Calculated properties

Nb₃Al (triniobium aluminide) in Pm3̄n, niobium interstitial, after kicking one aluminum atom out of its site | RPBE + defect scattering theory (remark: not checked against measurements; the lattice has imaginary phonons in one or more functionals; may not be converged with the cell's size; less reliable, as a host atom has left its site; may depend on the cell's size) | residual resistivity in the dilute limit: 70.6 μΩ cm per at.%
TiSi in Pnma, W on Si's site | LAK + defect scattering theory (remark: not checked against measurements; only the initial slope, as a whole at.% may add far less) | residual resistivity in the dilute limit (averaged over directions): 68.9 μΩ cm per at.%